First-principles data

Compound & Space group & System & Method & Theoretical band gap [eV] & experiment \\
\hline
L10 CoPt & P4/mmm & -1.2% uniaxial strain along [110] & r2SCAN & 0.00 & unstrained CoPt (phase not stated): band gap 0 eV (metallic, no gap) \\
Mg2Ga2O5 (magnesium gallium oxide) & R3m, #160 & - & PBEsol+U & 2.44 & - \\
W2Ta2Se6TeS & Cm, #8 & - & LDA & 0.00 & - \\
BaPdO3 & P63mc & -1.2% uniaxial strain along [11-20] & LMBJ & 2.83 & - \\
Sr2AuO4 (strontium gold oxide) & I4/mmm, #139 & in the Sr2CuO4 lattice & LDA & 0.00 & - \\
Sr4CuAu & P4/mmm & - & HSE06 & 0.00 & - \\
Sn3O2I2 & C2/m, #12 & - & Hartree-Fock & 6.18 & - \\
VZn3 intermetallic & P63/mmc, #194 & - & vdW-DF-cx & 0.00 & - \\
In3Al4As7 (indium aluminum arsenide) & R3m, #160 & - & HISS+SOC & 1.83 & - \\
La3CuN3 & P4/mmm & - & r2SCAN+SOC & 0.00 & - \\
Ca2AuIn & P4/mmm & - & OFR2 & 0.00 & - \\
HfSb2 & P4/nmm & +6.75% shear strain between [110] and [001] & HSE06 & 0.00 & - \\